Compound & Space group & Functional & Result \\
\hline
KBiO$_{2}$ & C2/c & r2SCAN & mean on site force constant (K) 45 N/m; mean on site force constant (Bi) 268 N/m; mean on site force constant (O) 133 N/m \\
BiFe$_{2}$InO$_{6}$ & R3 & r²SCAN+U & mean on site force constant (Bi) 181 N/m; mean on site force constant (Fe) 230 N/m; mean on site force constant (In) 223 N/m; mean on site force constant (O) 163 N/m \\
Al2SnO4 & Ama2 & r2SCAN & mean on site force constant (Al) 444 N/m; mean on site force constant (Sn) 161 N/m; mean on site force constant (O) 270 N/m \\
LaVGe3 & P63/mmc & r2SCAN & mean on site force constant (La) 109 N/m; mean on site force constant (V) 150 N/m; mean on site force constant (Ge) 130 N/m \\
Ti$_{4}$Ni$_{2}$O & Fd-3m & r2SCAN & mean on site force constant (Ti) 169 N/m; mean on site force constant (Ni) 119 N/m; mean on site force constant (O) 190 N/m \\
CdGaPS & R3m & r2SCAN & mean on site force constant (Cd) 104 N/m; mean on site force constant (Ga) 154 N/m; mean on site force constant (P) 178 N/m; mean on site force constant (S) 144 N/m \\
NbP (niobium phosphide) & P-6m2 & r2SCAN & mean on site force constant (Nb) 275 N/m; mean on site force constant (P) 206 N/m \\
CuScOS & P4/nmm & r2SCAN & mean on site force constant (Cu) 55 N/m; mean on site force constant (Sc) 186 N/m; mean on site force constant (O) 220 N/m; mean on site force constant (S) 103 N/m \\
Mg2TeSe & P3m1 & r²SCAN+rVV10 & mean on site force constant (Mg) 87 N/m; mean on site force constant (Te) 105 N/m; mean on site force constant (Se) 98 N/m \\
sodalite-type Li$_{4}$Al$_{3}$Ge$_{3}$O$_{12}$Br & - & r2SCAN & mean on site force constant (Li) 52 N/m; mean on site force constant (Al) 472 N/m; mean on site force constant (Ge) 634 N/m; mean on site force constant (O) 303 N/m; mean on site force constant (Br) 28 N/m \\
LaSeF (lanthanum fluoride selenide) & P6$_{3}$/mmc & r2SCAN & mean on site force constant (La) 133 N/m; mean on site force constant (Se) 82 N/m; mean on site force constant (F) 83 N/m \\
Tl2MnGeTe4 & I-42m & r²SCAN+rVV10 & mean on site force constant (Tl) 21 N/m; mean on site force constant (Mn) 78 N/m; mean on site force constant (Ge) 151 N/m; mean on site force constant (Te) 80 N/m \\